Computed values

amorphous In-Zn oxide (In:Zn = 1:5), O atom (bonded to 4 Zn at 1.86 to 2.06 Å), defect-free, quenched sample 5
functional: r²SCAN with semicore states
remark: such values missed their lab check; a learned potential made the glass; the sign means little, as η is near 1
nuclear quadrupole coupling constant C_Q of ¹⁷O: -1.80 MHz